compound; space group; case; functional; remark; surface energy [J/m²]
SrZn2P2; P-3m1; (11-20)-oriented surface, 8.1 Å thick layer; optB86b-vdW; doubtful: it includes the strain energy of another functional's geometry; 0.85